DFT results

NaN4H12B (Cc) was studied in r2SCAN, where its electron effective mass m* equals 1.30 mₑ.
Rb2LiInH6 (Fm-3m) was studied in r2SCAN, where its electron effective mass m* equals 0.42 mₑ.
IrKRb2Cl6 (P-3m1) was studied in r2SCAN+rVV10, where its electron effective mass m* equals 1.50 mₑ.
Within r2SCAN+rVV10, C6H12BO4N2Br (P1) is found to have an electron effective mass m* of 4.50 mₑ.
H2TeO4 (Pc) was studied in r2SCAN+rVV10, where its electron effective mass m* equals 0.60 mₑ.
C12H36Cl2P4W (I-42m) was studied in r2SCAN+rVV10, where its electron effective mass m* equals 5.10 mₑ.
Within r2SCAN+rVV10, NbTl2CsS4 (I-42m) is found to have an electron effective mass m* of 1.60 mₑ.
TlCs2AsBr6 (Fm-3m) was studied in r2SCAN+rVV10, where its electron effective mass m* equals 0.28 mₑ.
Within r2SCAN+rVV10, Cu2TlCs3Br8 (P-3m1) is found to have an electron effective mass m* of 0.52 mₑ.
Within r2SCAN+U, VMgSi2O6 (C2/c) is found to have an electron effective mass m* of 0.48 mₑ.
Within r2SCAN, TiHf2Sr3O9 (P-3m1) is found to have an electron effective mass m* of 0.89 mₑ.
CuI2Br4 (P1) was studied in r2SCAN+rVV10, where its electron effective mass m* equals 0.85 mₑ.